Relaxed structures from a DFT study of CH3CH2OH adsorbed on Ir(111) precovered with 1.9 hfac per nm²

They can include metastable forms and reference structures, such as a clean host or a free molecule. Learned potentials proposed many of the starting structures, and made any amorphous part.

A slab (C17F18H9Ir150O7), relaxed in rev-vdW-DF2 with the first 100 atoms held:
201
Lattice="13.643 0 0 -6.8215 11.8152 0 0 0 30" pbc="T T F"
Ir 1.364 0.788 6
Ir 4.093 0.788 6
Ir 6.821 0.788 6
Ir 9.55 0.788 6
Ir 12.279 0.788 6
Ir 0 3.151 6
Ir 2.729 3.151 6
Ir 5.457 3.151 6
Ir 8.186 3.151 6
Ir 10.914 3.151 6
Ir -1.364 5.514 6
Ir 1.364 5.514 6
Ir 4.093 5.514 6
Ir 6.822 5.514 6
Ir 9.55 5.514 6
Ir -2.729 7.877 6
Ir 0 7.877 6
Ir 2.729 7.877 6
Ir 5.457 7.877 6
Ir 8.186 7.877 6
Ir -4.093 10.24 6
Ir -1.364 10.24 6
Ir 1.364 10.24 6
Ir 4.093 10.24 6
Ir 6.822 10.24 6
Ir 0 0 8.228
Ir 2.729 0 8.228
Ir 5.457 0 8.228
Ir 8.186 0 8.228
Ir 10.914 0 8.228
Ir -1.364 2.363 8.228
Ir 1.364 2.363 8.228
Ir 4.093 2.363 8.228
Ir 6.822 2.363 8.228
Ir 9.55 2.363 8.228
Ir -2.729 4.726 8.228
Ir 0 4.726 8.228
Ir 2.729 4.726 8.228
Ir 5.457 4.726 8.228
Ir 8.186 4.726 8.228
Ir -4.093 7.089 8.228
Ir -1.364 7.089 8.228
Ir 1.364 7.089 8.228
Ir 4.093 7.089 8.228
Ir 6.821 7.089 8.228
Ir -5.457 9.452 8.228
Ir -2.729 9.452 8.228
Ir 0 9.452 8.228
Ir 2.729 9.452 8.228
Ir 5.457 9.452 8.228
Ir 0 1.575 10.456
Ir 2.729 1.575 10.456
Ir 5.457 1.575 10.456
Ir 8.186 1.575 10.456
Ir 10.914 1.575 10.456
Ir -1.364 3.938 10.456
Ir 1.364 3.938 10.456
Ir 4.093 3.938 10.456
Ir 6.822 3.938 10.456
Ir 9.55 3.938 10.456
Ir -2.729 6.301 10.456
Ir 0 6.301 10.456
Ir 2.729 6.301 10.456
Ir 5.457 6.301 10.456
Ir 8.186 6.301 10.456
Ir -4.093 8.665 10.456
Ir -1.364 8.665 10.456
Ir 1.364 8.665 10.456
Ir 4.093 8.665 10.456
Ir 6.821 8.665 10.456
Ir -5.457 11.027 10.456
Ir -2.729 11.027 10.456
Ir 0 11.027 10.456
Ir 2.729 11.027 10.456
Ir 5.457 11.027 10.456
Ir 1.364 0.788 12.684
Ir 4.093 0.788 12.684
Ir 6.821 0.788 12.684
Ir 9.55 0.788 12.684
Ir 12.279 0.788 12.684
Ir 0 3.151 12.684
Ir 2.729 3.151 12.684
Ir 5.457 3.151 12.684
Ir 8.186 3.151 12.684
Ir 10.914 3.151 12.684
Ir -1.364 5.514 12.684
Ir 1.364 5.514 12.684
Ir 4.093 5.514 12.684
Ir 6.822 5.514 12.684
Ir 9.55 5.514 12.684
Ir -2.729 7.877 12.684
Ir 0 7.877 12.684
Ir 2.729 7.877 12.684
Ir 5.457 7.877 12.684
Ir 8.186 7.877 12.684
Ir -4.093 10.24 12.684
Ir -1.364 10.24 12.684
Ir 1.364 10.24 12.684
Ir 4.093 10.24 12.684
Ir 6.822 10.24 12.684
Ir 2.732 0.001 14.891
Ir 5.465 0.013 14.892
Ir 8.191 0.007 14.935
Ir 1.366 2.374 14.916
Ir 4.11 2.373 14.915
Ir 6.827 2.37 14.911
Ir 12.26 2.35 14.903
Ir 0.002 4.734 14.913
Ir 2.735 4.711 14.927
Ir 5.46 4.717 14.904
Ir 8.183 4.717 14.907
Ir 10.905 4.733 14.891
Ir -4.079 7.094 14.921
Ir -1.377 7.098 14.9
Ir 1.348 7.08 14.904
Ir 4.092 7.1 14.909
Ir 6.833 7.089 14.885
Ir -5.446 9.447 14.912
Ir -2.728 9.448 14.912
Ir -0.018 9.45 14.901
Ir 2.724 9.451 14.902
Ir 5.443 9.453 14.912
Ir 4.085 11.801 14.907
Ir 6.809 11.803 14.886
Ir 9.548 2.341 14.955
Ir -1.384 3.917 17.038
Ir 2.74 6.314 17.044
Ir 1.336 8.651 17.047
Ir 2.741 1.544 17.074
Ir 8.192 1.539 17.118
Ir 0.03 1.568 17.052
Ir 10.954 1.595 17.127
Ir 1.354 3.922 17.139
Ir 4.077 3.93 17.12
Ir 9.553 3.964 17.072
Ir 0.017 6.294 17.087
Ir 5.487 6.318 17.052
Ir 8.189 6.304 17.078
Ir 4.111 8.631 17.132
Ir -4.124 8.668 17.128
Ir 6.818 8.669 17.063
Ir -5.46 11.039 17.063
Ir -0.019 10.995 17.058
Ir 2.715 10.987 17.149
Ir -2.731 11.055 17.068
Ir 5.481 1.565 17.188
Ir 6.828 3.98 17.17
Ir -2.696 6.274 17.197
Ir -1.382 8.688 17.2
Ir 5.468 11.034 17.18
O 11.409 1.173 19.059
O 7.663 1.4 19.055
C 6.379 1.917 19.113
O -0.469 6.145 19.062
C -1.791 6.576 19.117
C 4.732 11.614 19.108
O 4.23 4.205 19.205
O 3.752 8.635 19.205
O -4.037 8.834 19.213
C 3.307 11.012 19.233
C 6.528 3.454 19.251
O 1.28 4.165 19.279
C -1.727 8.138 19.269
H 0.562 4.846 19.439
C 5.392 4.229 19.695
C 3.16 9.646 19.677
H 7.434 3.681 19.829
C -2.937 8.744 19.808
H 2.655 11.709 19.778
H 1.846 2.303 19.916
H 0.077 2.579 19.93
H -0.851 8.381 19.884
F 0.042 0.084 20.191
C 1.057 3.024 20.17
F -2.308 4.484 20.164
F -1.146 11.697 20.152
C 5.669 1.227 20.291
C -2.462 5.825 20.281
C 5.666 11.274 20.29
F 4.378 1.623 20.429
F 9.859 6.084 20.378
F 5.907 9.949 20.399
F 1.712 8.087 20.765
C 5.561 5.169 20.912
F 6.748 5.814 20.853
C 2.232 9.326 20.872
F 4.582 6.082 20.971
F 1.211 10.203 20.951
F -3.55 10.543 21.241
C -2.996 9.314 21.251
F 6.298 1.511 21.46
F -1.892 6.183 21.467
F 5.103 11.68 21.46
C 1.144 3.49 21.605
H 2.128 3.93 21.816
H 0.363 4.232 21.833
F -1.777 9.396 21.811
F -3.765 8.516 22.02
F 2.939 9.392 22.022
F 5.536 4.439 22.053
H 0.994 2.628 22.271

A slab (C17F18H9Ir150O7), relaxed in rev-vdW-DF2 with the first 100 atoms held:
201
Lattice="13.643 0 0 -6.8215 11.8152 0 0 0 30" pbc="T T F"
Ir 1.364 0.788 6
Ir 4.093 0.788 6
Ir 6.821 0.788 6
Ir 9.55 0.788 6
Ir 12.279 0.788 6
Ir 0 3.151 6
Ir 2.729 3.151 6
Ir 5.457 3.151 6
Ir 8.186 3.151 6
Ir 10.914 3.151 6
Ir -1.364 5.514 6
Ir 1.364 5.514 6
Ir 4.093 5.514 6
Ir 6.822 5.514 6
Ir 9.55 5.514 6
Ir -2.729 7.877 6
Ir 0 7.877 6
Ir 2.729 7.877 6
Ir 5.457 7.877 6
Ir 8.186 7.877 6
Ir -4.093 10.24 6
Ir -1.364 10.24 6
Ir 1.364 10.24 6
Ir 4.093 10.24 6
Ir 6.822 10.24 6
Ir 0 0 8.228
Ir 2.729 0 8.228
Ir 5.457 0 8.228
Ir 8.186 0 8.228
Ir 10.914 0 8.228
Ir -1.364 2.363 8.228
Ir 1.364 2.363 8.228
Ir 4.093 2.363 8.228
Ir 6.822 2.363 8.228
Ir 9.55 2.363 8.228
Ir -2.729 4.726 8.228
Ir 0 4.726 8.228
Ir 2.729 4.726 8.228
Ir 5.457 4.726 8.228
Ir 8.186 4.726 8.228
Ir -4.093 7.089 8.228
Ir -1.364 7.089 8.228
Ir 1.364 7.089 8.228
Ir 4.093 7.089 8.228
Ir 6.821 7.089 8.228
Ir -5.457 9.452 8.228
Ir -2.729 9.452 8.228
Ir 0 9.452 8.228
Ir 2.729 9.452 8.228
Ir 5.457 9.452 8.228
Ir 0 1.575 10.456
Ir 2.729 1.575 10.456
Ir 5.457 1.575 10.456
Ir 8.186 1.575 10.456
Ir 10.914 1.575 10.456
Ir -1.364 3.938 10.456
Ir 1.364 3.938 10.456
Ir 4.093 3.938 10.456
Ir 6.822 3.938 10.456
Ir 9.55 3.938 10.456
Ir -2.729 6.301 10.456
Ir 0 6.301 10.456
Ir 2.729 6.301 10.456
Ir 5.457 6.301 10.456
Ir 8.186 6.301 10.456
Ir -4.093 8.665 10.456
Ir -1.364 8.665 10.456
Ir 1.364 8.665 10.456
Ir 4.093 8.665 10.456
Ir 6.821 8.665 10.456
Ir -5.457 11.027 10.456
Ir -2.729 11.027 10.456
Ir 0 11.027 10.456
Ir 2.729 11.027 10.456
Ir 5.457 11.027 10.456
Ir 1.364 0.788 12.684
Ir 4.093 0.788 12.684
Ir 6.821 0.788 12.684
Ir 9.55 0.788 12.684
Ir 12.279 0.788 12.684
Ir 0 3.151 12.684
Ir 2.729 3.151 12.684
Ir 5.457 3.151 12.684
Ir 8.186 3.151 12.684
Ir 10.914 3.151 12.684
Ir -1.364 5.514 12.684
Ir 1.364 5.514 12.684
Ir 4.093 5.514 12.684
Ir 6.822 5.514 12.684
Ir 9.55 5.514 12.684
Ir -2.729 7.877 12.684
Ir 0 7.877 12.684
Ir 2.729 7.877 12.684
Ir 5.457 7.877 12.684
Ir 8.186 7.877 12.684
Ir -4.093 10.24 12.684
Ir -1.364 10.24 12.684
Ir 1.364 10.24 12.684
Ir 4.093 10.24 12.684
Ir 6.822 10.24 12.684
Ir 0 0.004 14.885
Ir 9.541 2.349 14.903
Ir -1.358 2.362 14.881
Ir 1.396 2.354 14.919
Ir 4.094 2.369 14.916
Ir 6.822 2.372 14.916
Ir -2.728 4.732 14.88
Ir 0.014 4.741 14.92
Ir 2.745 4.736 14.922
Ir 5.453 4.733 14.903
Ir 8.168 4.719 14.911
Ir -4.101 7.115 14.908
Ir -1.361 7.09 14.906
Ir 4.09 7.086 14.907
Ir 6.814 7.104 14.936
Ir -5.456 9.449 14.904
Ir 0.003 9.45 14.894
Ir 5.47 9.446 14.908
Ir -2.743 9.464 14.923
Ir 2.719 9.454 14.918
Ir -4.09 11.812 14.868
Ir -1.356 11.805 14.911
Ir 1.36 11.811 14.928
Ir 4.088 11.806 14.894
Ir 1.367 7.081 14.952
Ir 5.485 1.546 17.041
Ir 8.206 6.27 17.049
Ir -1.406 8.656 17.047
Ir 4.112 8.691 17.046
Ir 2.709 1.541 17.132
Ir -0.014 1.597 17.062
Ir 8.192 1.573 17.122
Ir 10.956 1.583 17.056
Ir -1.379 3.929 17.08
Ir 1.375 3.906 17.075
Ir 6.848 3.918 17.107
Ir 9.584 3.949 17.054
Ir -2.741 6.286 17.063
Ir -0.035 6.287 17.146
Ir 2.723 6.271 17.124
Ir 5.442 6.311 17.146
Ir 1.364 8.669 17.079
Ir 6.809 8.659 17.147
Ir -5.513 11.039 17.097
Ir -2.714 11.038 17.084
Ir 5.456 11.047 17.061
Ir 4.119 3.914 17.204
Ir 0.017 10.99 17.213
Ir 2.763 11.054 17.178
Ir -4.112 8.661 17.342
O 3.251 0.111 18.837
O 6.319 3.756 19.039
C -4.718 11.095 19.03
C 5.043 4.266 19.119
O 7.206 8.543 19.149
O 1.054 8.989 19.057
C 0.79 10.362 19.121
O 8.452 1.589 19.208
C 5.176 5.822 19.23
O 2.882 6.567 19.2
O -0.117 6.558 19.294
C 8.539 8.526 19.321
C -4.247 9.683 19.261
C 2.177 11.048 19.26
H 0.366 7.408 19.486
H -1.358 4.167 19.621
C 9.047 0.607 19.721
C 4.03 6.545 19.724
H 1.044 4.898 19.797
H 6.083 6.06 19.798
H -3.305 9.611 19.811
H 2.844 10.4 19.841
F 8.438 6.218 19.989
F 1.048 1.188 20.051
C 0.235 5.495 20.243
C -5.535 11.676 20.198
F 4.407 2.262 20.261
C 4.379 3.601 20.341
C 8.965 7.429 20.308
F -1.219 9.77 20.28
C -0.131 10.584 20.332
F 6.261 0.039 20.442
F -3.336 7.282 20.388
F 6.922 11.057 20.35
F 3.081 3.982 20.496
C -0.977 4.652 20.542
F 4.399 8.717 20.584
F 11.021 0.204 20.998
C 9.898 0.954 20.967
F 10.257 2.249 20.967
H -1.792 5.244 20.981
C 4.152 7.44 20.98
H 0.622 6 21.141
H -0.697 3.846 21.238
F -4.843 11.526 21.359
F 5.027 3.962 21.48
F 8.512 7.745 21.543
F 0.523 10.271 21.485
F 3.003 7.438 21.683
F 5.15 7.053 21.788
F 9.191 0.706 22.09
